Computed values

formula & symmetry & theory & DOS near E$_{F}$ (about ±0.2 eV) [states/eV per atom] \\
\hline
ZrTi3N4 & C2/m & DFT-PBE & 0.421 \\